HSE06 predicts that NbNi in P4/mmm has a theoretical band-gap energy of 0.00 eV.

v2-sregTM predicts that BaSrB2F10 in Imm2 has a theoretical band-gap energy of 6.95 eV.

HSE06 gives the (001) surface of titanium molybdenum carbide (Ti₃MoC₃) in No. 63 (10.7 Å thick layer) a theoretical band-gap energy of 0.00 eV.

PBEsol gives a (110) thin film of Sc₄PdIn₃ intermetallic (film thickness ~9 Å, plane indexed on the ordered lattice) a theoretical band-gap energy of 0.00 eV.